Simulation summary

At the HSE06 level, a neutral As-on-In antisite (site 3 of 4) in In8P7As (space group Pmmm) (32-atom cell) shows a density of states within about 0.4 eV of the Fermi level of 0.352 states/eV per atom.